ZnAl2SnO6 [R3, #146]; DFT (PBEsol); effective mass of electrons: 0.32 m_e
TlSeS [P21/c, #14], 3 GPa; HLE17; theoretical lowest direct band-gap energy E_dir: 0.817 eV
MgSbTe2Cl [C2/m, #12]; GW (G0W0 from r²SCAN); theoretical band gap: 2.15 eV
LiRuO3 [P21/m]; DFT-LDA; theoretical band gap: 0.00 eV
AgCo4Ni3 [P3m1, #156]; PBEsol+DMFT; largest local d moment surviving at long times in the paramagnet: 0.950 μ_B; largest instantaneous d-shell moment m_inst: 1.676 μ_B; mass enhancement factor: 2.352
ordered RbSr0.5Ca0.5As0.5P0.5 [Pm, #6], ε_[100] = +3%, uniaxial; DFT (PBEsol); average volume per atom: 35.6 Å³/atom
C6H4BCl3N2Te [C2/m, #12]; rVV10; lowest q = 0 optical phonon frequency ν_opt (minus sign if imaginary): 53.77 cm-1
Pb3CdSe2Te2 [R-3m], +1.5% biaxial strain in the (11-20) plane, other dimensions held; r2SCAN meta-GGA; theoretical lowest direct band-gap energy E_dir: 1.100 eV
V7Sn [I4/mmm, #139]; r2SCAN meta-GGA; C33: 273.1 GPa; C44: 50.11 GPa; Voigt-Reuss-Hill Poisson ratio ν_VRH: 0.349; isotropic aggregate V_P: 6.169 km s⁻¹; aggregate shear-wave velocity V_S: 2.974 km s⁻¹; Debye temperature from elastic constants: 410.9 K
As6S2Te7 [C2/m, #12], fixed Sb6S2Te7 cell; r²SCAN+D3(BJ); average nearest-neighbor distance ⟨d_NN⟩: 2.620 angstrom; mean distance between the As site and its first-shell neighbors: 2.927 angstrom
TiCu6Al5 [Cmmm, #65]; r²SCAN+rVV10+SOC; density of states N(E) averaged over approximately E_F ± 0.4 eV: 0.407 states/eV per atom
HgPtF6 [R-3, #148]; r2SCAN meta-GGA; effective mass of electrons: 1.90 m_e